DFT results

Within ωB97M-V//ωB97X-D3(BJ), the gas-phase ion-pair formation e⁻ + Hdmpd → CH3CCHC(CH2)CH3⁺ (rearranged) + CH3⁻ + e⁻ (parent molecule: 2,4-dimethyl-1,3-pentadiene) (remark: not checked against measurements) is found to have a thermodynamic threshold energy at 0 K of 9.83 eV.
the gas-phase dissociative electron attachment e⁻ + Al(OiPr) → Al⁻ + OiPr was studied in PBE0-D3(BJ)//ωB97X-D3(BJ) (remark: not checked against measurements), where its thermodynamic threshold energy at 0 K equals 4.37 eV.
Within ωB97M-V//ωB97X-D3(BJ), the gas-phase dissociative ionization e⁻ + Zr(NH2)2(NMe2) → Zr(NH2)2 + NMe2⁺ + 2 e⁻ (remark: not checked against measurements; a ground state's spin is unsure; spin-contaminated; the ion is taken intact, though it has a lower isomer) is found to have a thermodynamic threshold energy at 0 K of 12.78 eV.
Within r2SCAN-D4//ωB97X-D3(BJ), electron-impact dissociative attachment of CCl3O gas forming COCl2 and Cl⁻ (parent molecule: trichloromethoxy radical) (remark: not checked against measurements) is found to have a thermodynamic threshold energy at 0 K of -4.04 eV.
the gas-phase electron-impact dissociative ionization e + ZnCl2(C2H4) → ZnCl(C2H4)⁺ + Cl + 2e was studied in r2SCAN-D4//ωB97X-D3(BJ) (remark: not checked against measurements), where its thermodynamic threshold energy at 0 K equals 11.09 eV.
the gas-phase electron-impact dissociative ionization MnH(CO)3 + e⁻ → H⁺ + Mn(CO)3 + 2e⁻ was studied in B2GP-PLYP-D3(BJ)//ωB97X-D3(BJ) (remark: not checked against measurements; a ground state's spin is unsure; spin-contaminated), where its thermodynamic threshold energy at 0 K equals 16.24 eV.
Within r2SCAN-D4//ωB97X-D3(BJ), the electron-induced dipolar dissociation of gaseous SnF3 into F⁻ and SnF2⁺ (remark: not checked against measurements) is found to have a thermodynamic threshold energy at 0 K of 10.39 eV.
Within PBE0-D3(BJ)//ωB97X-D3(BJ), the gas-phase dissociative ionization e⁻ + SiH3CH2SiH2Me → SiH3CHSiH2CH3 + H⁺ + 2 e⁻ (parent molecule: 1,3-disilabutane) (remark: not checked against measurements) is found to have a thermodynamic threshold energy at 0 K of 17.69 eV.
the gas-phase ion-pair formation e⁻ + nPrCHO → CH3CH2CHCHO⁺ (rearranged) + H⁻ + e⁻ (parent molecule: butanal) was studied in ωB97M-V//ωB97X-D3(BJ) (remark: not checked against measurements), where its thermodynamic threshold energy at 0 K equals 9.82 eV.
Within B2GP-PLYP-D3(BJ)//ωB97X-D3(BJ), the gas-phase dissociative ionization e⁻ + IrCp(CO)(NMe3) → Ir(CO)(NMe3) + Cp⁺ + 2 e⁻ (remark: not checked against measurements) is found to have a thermodynamic threshold energy at 0 K of 11.37 eV.
electron-attachment-induced CO loss from gas-phase MnH(CO)4 giving MnH(CO)3⁻ was studied in PBE0-D3(BJ)//ωB97X-D3(BJ) (remark: not checked against measurements; the double hybrid and the other functionals disagree), where its thermodynamic threshold energy at 0 K equals -0.22 eV.
Within r2SCAN-D4//ωB97X-D3(BJ), the gas-phase dissociative electron attachment e⁻ + SiCl2(NHtBu) → SiCl2 + NHtBu⁻ (remark: not checked against measurements) is found to have a thermodynamic threshold energy at 0 K of 2.01 eV.
the gas-phase dissociative electron attachment e⁻ + B(OMe)2 → B(OMe) + OCH3⁻ was studied in r2SCAN-D4//ωB97X-D3(BJ) (remark: not checked against measurements), where its thermodynamic threshold energy at 0 K equals 2.38 eV.
Within CCSD(T)//ωB97X-D3(BJ), the gas-phase dissociative electron attachment e⁻ + InMe2(AsH3) → InMe(AsH3)⁻ + CH3 (remark: not checked against measurements) is found to have a thermodynamic threshold energy at 0 K of 0.97 eV.
dissociative electron attachment to gas-phase WOF4(AsH3) yielding WOF3(AsH3)⁻ + F was studied in B2GP-PLYP-D3(BJ)//ωB97X-D3(BJ) (remark: not checked against measurements; a ground state's spin is unsure), where its thermodynamic threshold energy at 0 K equals 3.99 eV.
the gas-phase electron-impact dissociative ionization e + SiH2I2 → SiH2I⁺ + I + 2e was studied in B2GP-PLYP-D3(BJ)//ωB97X-D3(BJ) (remark: not checked against measurements), where its thermodynamic threshold energy at 0 K equals 10.62 eV.